1. WTiSn$_2$Se$_8$ (C2/m), +1% equibiaxial strain in (001): DFT-HSE06 (remark: doubtful: the average over energy may be far from the value at the Fermi level itself, and can even change the other way) N(E) within ~0.4 eV of E$_F$ 0.347 states/eV per atom
2. Mo$_4$Ru$_6$CoNi (Cm), +1.5% uniaxial deformation along [001]: DFT-r2SCAN distance from Ru to its farthest first-shell neighbor 2.756 Å, average Poisson strain -0.471 %
3. InGa2B2Bi5 (R3m): MACE-MPA-0 (machine-learned potential) elastic stiffness c44 12.42 GPa, Poisson's ratio (Voigt–Reuss–Hill average) 0.356, isotropic aggregate V$_P$ 2.809 km s⁻¹, transverse acoustic velocity v$_T$ in polycrystalline form 1.327 km s⁻¹, elastic Debye temperature θ$_D$ 146.0 K
4. RuWO$_5$ (Amm2): DFT-PBEsol N(E) within ~0.2 eV of E$_F$ 0.245 states/eV per atom
5. AuCu$_2$Ag (P4/mmm): DFT-HSE06 wavenumber of the lowest-lying optical phonon at the Brillouin zone centre (negative if imaginary) 95.21 1/cm
6. C$_{18}$H$_{12}$N$_4$ (P$\bar{1}$), -1.5% equibiaxial strain in (001): r2SCAN+rVV10 computed VBM–CBM gap 1.72 eV
7. Zr$_4$Hg (C2/m): DFT-r2SCAN ρ$_{calc}$ 8.289 g/cm3, mean nearest-neighbor separation 3.053 Å, unit-cell parameter a 10.95 Å, unit-cell edge length b 3.303 Å, unit-cell parameter c 7.755 Å, β (conventional cell) 126.2 °
8. Ga$_5$InP$_4$Sb$_2$ (P3m1): rSCAN (remark: doubtful: it includes the strain energy of another functional's geometry) heat of formation -0.33 eV/atom
9. Zr$_3$W$_3$Ir$_2$ (Pmm2): MS-PBEl (remark: doubtful: it includes the strain energy of another functional's geometry) heat of formation -0.23 eV/atom
10. RbCN (Pmmn): MACE-MPA-0 (machine-learned potential) atomic volume 26.1 A^3/atom
11. SrCaMg$_2$Ag$_4$ (Pmm2), +2.4% equibiaxial strain in (010): r2SCAN-L N(E) within ~0.2 eV of E$_F$ 0.464 states/eV per atom
12. La$_2$Y$_4$Au$_4$ZnAgIn$_6$ (Imm2): r2SCAN+rVV10 (remark: doubtful: it includes the strain energy of another functional's geometry) heat of formation -0.76 eV/atom
13. C$_6$H$_{10}$ClNO$_2$ (P$\bar{1}$): r2SCAN+D3(BJ) atomic volume 9.1 A^3/atom
14. In$_2$CuGeO$_5$ (P3m1), lattice fixed to that of Sc$_2$CuGeO$_5$: r2SCAN+rVV10 mean nearest-neighbor separation 2.107 Å, mean bond length between the In site and its 3 nearest neighbours 2.041 Å
15. NaRhSe$_2$ (R$\bar{3}$m): PET-OMat-S (machine-learned potential) atomic volume 20.9 A^3/atom
16. Nb$_4$Co$_3$Ni$_3$Cu$_2$ (Pm), ε$_{biax}$ = +1.6% in the (001) plane, all other strains zero: DFT-r2SCAN N(E) within ~0.4 eV of E$_F$ 1.230 states/eV per atom, strain energy 10.40 meV per atom, direction-averaged in-plane stress σ$_{ip}$ (positive for tension) 7.743 GPa
17. NbV$_2$Sn (Ama2): HISS+SOC computed VBM–CBM gap 0.00 eV
18. Mg4S2SeTe (P-4m2): HSEsol electron band mass 0.26 m0
19. CrCo$_4$ (I4/m): DFT-PBEsol (remark: doubtful) net magnetic moment μ 0.66 μB/atom
20. V$_4$C$_2$SnGe (P$\bar{6}$m2): DFT-HSE06 atomic volume 12.3 A^3/atom
21. AgPd2Zn (Fm-3m), started as Fm-3m: PET-MAD-S 1.6 (machine-learned potential) bulk modulus K 130 GPa
22. Cs$_2$NaMnClF$_5$ (I4mm): PET-OMat-S+D3(BJ) (machine-learned potential) wavenumber of the lowest-lying optical phonon at the Brillouin zone centre (negative if imaginary) 13.61 1/cm
23. Cu$_5$Zn$_2$Al (I4/mmm): DFT-HSE06 N(E) within ~0.2 eV of E$_F$ 0.220 states/eV per atom
24. NbSnS$_2$Se$_2$ (C2/m): rVV10 computed VBM–CBM gap 0.00 eV